Computed values

Compound  System  Method  Remark  Total electron ionization cross section at 70 eV [Å²]  Total electron ionization cross section at 100 eV [Å²]  Total electron ionization cross section at 200 eV [Å²]  Total electron ionization cross section at 500 eV [Å²]  Total electron ionization cross section at 1000 eV [Å²]
gaseous Si(SH)4  name: tetrakis(sulfanyl)silane  binary-encounter-Bethe (BEB) theory on G0W0 levels//ωB97X-D3(BJ)  not checked against measurements  19.9  18.5  13.7  7.58  4.48
gaseous WBr6  name: tungsten hexabromide  binary-encounter-Bethe (BEB) theory on G0W0 levels//ωB97X-D3(BJ)  not checked against measurements  31.5  29.3  21.8  12.2  7.24
gaseous imidazole  -  binary-encounter-Bethe (BEB) theory on G0W0 levels//ωB97X-D3(BJ)  not checked against measurements  11.0  10.8  8.68  5.15  3.13
gaseous Se2  name: diselenium  binary-encounter-Bethe (BEB) theory on G0W0 levels//ωB97X-D3(BJ)  not checked against measurements  8.78  8.00  5.78  3.15  1.85
gaseous FeH2(CO)4  name: tetracarbonyldihydridoiron  binary-encounter-Bethe (BEB) theory on G0W0 levels//ωB97X-D3(BJ)  not checked against measurements  15.7  16.2  14.2  9.14  5.75
gaseous AlCl2  name: aluminium dichloride  binary-encounter-Bethe (BEB) theory on G0W0 levels//ωB97X-D3(BJ)  not checked against measurements  9.89  9.26  6.94  3.89  2.31
gaseous TeH(NHtBu)  name: (tert-butylamido)hydridotellurium  binary-encounter-Bethe (BEB) theory on G0W0 levels//ωB97X-D3(BJ)  not checked against measurements  20.2  19.2  14.8  8.45  5.07
gaseous TiF2(NH2)  name: amidodifluorotitanium  binary-encounter-Bethe (BEB) theory on G0W0 levels//ωB97X-D3(BJ)  not checked against measurements  8.40  8.69  7.60  4.85  3.05
gaseous MnBr(CO)4  name: bromotetracarbonylmanganese  binary-encounter-Bethe (BEB) theory on G0W0 levels//ωB97X-D3(BJ)  not checked against measurements  19.1  19.4  16.5  10.3  6.41
gaseous ZnH(iPr)  name: hydrido(isopropyl)zinc  binary-encounter-Bethe (BEB) theory on G0W0 levels//ωB97X-D3(BJ)  not checked against measurements  12.5  12.3  10.1  6.26  3.93
gaseous RuI2  name: ruthenium diiodide  binary-encounter-Bethe (BEB) theory on G0W0 levels//ωB97X-D3(BJ)  not checked against measurements  16.7  15.5  11.6  6.54  3.90
gaseous SiH(OH)2  name: hydridodihydroxosilicon  binary-encounter-Bethe (BEB) theory on G0W0 levels//ωB97X-D3(BJ)  not checked against measurements  7.40  7.33  6.00  3.61  2.21